Computed values

We ran HSE06 on the vacancy-Si pair (Va_Hf–Si_Hf) in hafnon (HfO₄Si) (charge 0, spin 1, about C1 symmetry, nucleus: Si with 4 O at 1.60 to 1.70 Å, 4.42 Å from the atom with the most spin) and found that its atomic spin population (Voronoi partitioning) is -0.006 electrons, its integrated s spin density inside the atomic PAW sphere is -0.004 electrons, its integrated p spin density inside the atomic PAW sphere is -0.009 electrons and its d-orbital spin population in the atom's PAW sphere is 0.002 electrons. When the Sc-F pair (Sc_Si–F_C) in 4H-CSi (space group #186) (4H polytype, charge -1, spin 1/2, on the hexagonal site of Si and the quasi-cubic site of C, about Cs symmetry, nucleus: Sc with 1 F at 2.02 Å and 3 C at 2.13 to 2.17 Å, part of the defect and with the most spin) is calculated with PBEsol on HSE06 geometries, the atomic spin population (Voronoi partitioning) is 0.189 electrons. When Y-site Bi (Bi_Y) in bixbyite O₃Y₂ (charge +1, spin 1/2, on the Y site with 6 O at a mean 2.28 Å, about S6 symmetry, nucleus: Y with 6 O at 2.28 to 2.30 Å, 5.31 Å from the atom with the most spin, mean of 6 alike) is calculated with r²SCAN on HSE06 geometries (remark: this charge is never the stable one), the atomic spin population (Voronoi partitioning) is 0.001 electrons. We ran DD-PBE0 on HSE06 geometries on the Y-Si pair (Y_Hf–Si_Hf) in HfO₂ (space group #29) (charge 0, spin 1/2, about C1 symmetry, nucleus: Y with 8 O at 2.21 to 2.81 Å, part of the defect, 4.44 Å from the atom with the most spin) (remark: a lower, rearranged state exists; the electron may be partly the host's own) and found that its atomic spin population (Voronoi partitioning) is 0.000 electrons. We ran PBEsol on HSE06 geometries on the Sn-S pair (Sn_Si–S_Si) in diamond cubic Si (charge +1, spin 1/2, about C3v symmetry, nucleus: Si with 3 Si at 2.34 to 2.35 Å and 1 S at 2.41 Å, with the most spin, mean of 3 alike) (remark: probably depends on the cell's size) and found that its atomic spin population (Voronoi partitioning) is 0.097 electrons. We ran r²SCAN on HSE06 geometries on the Li-Fe pair (Liᵢ–Fe_Ga) in wurtzite GaN (charge +1, spin 5/2, about Cs symmetry, nucleus: Fe with 4 N at 1.96 to 1.99 Å, part of the defect and with the most spin) and found that its atomic spin population (Voronoi partitioning) is 3.999 electrons. When Si on La's site next to a vacancy of O in hexagonal La2O3 (space group P-3m1) (charge 0, spin 1/2, on the O site with 4 La at a mean 2.39 Å, about Cs symmetry, nucleus: La with 6 O at 2.33 to 2.83 Å, 3.87 Å from the atom with the most spin) is calculated with r²SCAN on HSE06 geometries (remark: this charge is never the stable one), the atomic spin population (Voronoi partitioning) is 0.154 electrons. When Sc on Hf's site next to Y on Zr's site in HfZrO4 (space group Pc) (polar orthorhombic phase, Hf and Zr in alternate (001) planes, charge -1, spin 1/2, about C1 symmetry, nucleus: Y with 8 O at 2.15 to 3.07 Å, part of the defect, 2.37 Å from the atom with the most spin) is calculated with HSE06 (remark: this charge is never the stable one), the atomic spin population (Voronoi partitioning) is -0.003 electrons, the integrated s spin density inside the atomic PAW sphere is -0.001 electrons, the integrated p spin density inside the atomic PAW sphere is -0.001 electrons and the d-orbital spin population in the atom's PAW sphere is -0.004 electrons. We ran r²SCAN on HSE06 geometries on the vacancy-O pair (Va_In–O_P) in zinc-blende InP (charge -1, spin 1/2, about Cs symmetry, nucleus: P with 4 In at 2.56 to 2.57 Å, 4.05 Å from the atom with the most spin) and found that its atomic spin population (Voronoi partitioning) is 0.041 electrons. When Si-site Cd (Cd_Si) in zinc-blende GeSi (an ordered alloy, charge -1, spin 1/2, about Cs symmetry, nucleus: Ge with 4 Si at 2.40 to 2.41 Å, 3.79 Å from the atom with the most spin, mean of 2 alike) is calculated with PBEsol on HSE06 geometries (remark: sensitive to the k-mesh), the atomic spin population (Voronoi partitioning) is 0.028 electrons. When the Zn-N pair (Zn_Sn–N_O) in tetragonal rutile O₂Sn (charge +2, spin 1/2, about C1 symmetry, nucleus: Sn with 6 O at 1.99 to 2.26 Å, 3.17 Å from the atom with the most spin) is calculated with r²SCAN on HSE06 geometries, the atomic spin population (Voronoi partitioning) is 0.012 electrons. We ran r²SCAN on HSE06 geometries on the O-Ta pair (Oᵢ–Ta_Zr) in monoclinic O₂Zr (space group #14) (charge 0, spin 1/2, about C1 symmetry, nucleus: Zr with 7 O at 2.06 to 2.30 Å, 3.12 Å from the atom with the most spin) (remark: this charge is never the stable one) and found that its atomic spin population (Voronoi partitioning) is -0.008 electrons. We ran HSE06 on the In-Be pair (In_Ga–Be_Ga) in beta-Ga₂O₃ (charge +1, spin 1, on the Ga site with 4 O at a mean 1.84 Å and the Ga site with 6 O at a mean 2.00 Å, about C1 symmetry, nucleus: Ga with 6 O at 1.91 to 2.11 Å, 4.19 Å from the atom with the most spin) and found that its atomic spin population (Voronoi partitioning) is -0.005 electrons, its integrated s spin density inside the atomic PAW sphere is -0.002 electrons, its integrated p spin density inside the atomic PAW sphere is -0.004 electrons and its d-orbital spin population in the atom's PAW sphere is -0.001 electrons. When the Si-Sc pair (Si_Al–Sc_Al) in wurtzite AlN (charge 0, spin 1/2, about C1 symmetry, nucleus: Al with 4 N at 1.87 to 1.90 Å, 5.32 Å from the atom with the most spin) is calculated with PBEsol on HSE06 geometries, the atomic spin population (Voronoi partitioning) is 0.011 electrons. We ran r²SCAN on HSE06 geometries on the Zn-Y pair (Zn_Al–Y_Al) in α-Al₂O₃ (charge +1, spin 1, about C1 symmetry, nucleus: O with 2 Al at 1.89 to 1.91 Å, 1 Zn at 2.05 Å and 1 Y at 2.12 Å, 2.61 Å from the atom with the most spin) and found that its atomic spin population (Voronoi partitioning) is 0.252 electrons. When Ti-site Os (Os_Ti) in tetragonal O₃SrTi (space group #140) (charge 0, spin 1, about C1 symmetry, nucleus: Os with 6 O at 1.93 to 2.00 Å, part of the defect and with the most spin) is calculated with r²SCAN on HSE06 geometries (remark: some of the distortion may be the host's own), the atomic spin population (Voronoi partitioning) is 1.291 electrons. When O on P's site next to interstitial H in zinc-blende GaP (space group F-43m) (charge +1, spin 1/2, about Cs symmetry, nucleus: Ga with 4 P at 2.35 to 2.36 Å, 3.73 Å from the atom with the most spin, mean of 2 alike) is calculated with r²SCAN on HSE06 geometries (remark: this charge is never the stable one), the atomic spin population (Voronoi partitioning) is 0.019 electrons. When the vacancy-N pair (Va_C–N_C) in diamond (C) (charge 0, spin 1/2, about Cs symmetry, nucleus: C with 4 C at 1.53 to 1.55 Å, 2.42 Å from the atom with the most spin, mean of 2 alike, the higher in isotropic coupling's size of 2 such) is calculated with r²SCAN on HSE06 geometries (remark: may be spin-contaminated), the atomic spin population (Voronoi partitioning) is 0.040 electrons. When N on Ge's site next to Si on Ge's site in diamond-cubic Ge (space group Fd-3m) (at the measured lattice, charge 0, spin 1/2, about Cs symmetry, nucleus: Ge with 4 Ge at 2.44 to 2.45 Å, 2.44 Å from the atom with the most spin) is calculated with r²SCAN on HSE06 geometries, the atomic spin population (Voronoi partitioning) is 0.037 electrons. When Si-site Nb (Nb_Si) in β-N₄Si₃ (space group #176) (charge 0, spin 1/2, about Cs symmetry, nucleus: Si with 4 N at 1.69 to 1.74 Å, 3.03 Å from the atom with the most spin, mean of 2 alike) is calculated with PBEsol on HSE06 geometries, the atomic spin population (Voronoi partitioning) is 0.011 electrons.